Stillinger-Weber (force field) gives Zn$_{2}$STe (R3m) (remark: without LO-TO splitting) a highest Γ-point phonon frequency of 438 1/cm. PBEsol predicts that InScY$_{2}$N$_{4}$ (P4mm) (remark: without LO-TO splitting) has a highest Γ-point phonon frequency of 606 1/cm. PBEsol predicts that SrCsH$_{2}$F (P4/mmm) (fixed CsCaH$_{2}$F cell) (remark: without LO-TO splitting) has a highest Γ-point phonon frequency of 1317 1/cm. PBEsol predicts that InKCl$_{3}$ (R3) ((0001)-plane biaxial strain: -1%) (remark: without LO-TO splitting) has a highest Γ-point phonon frequency of 249 1/cm.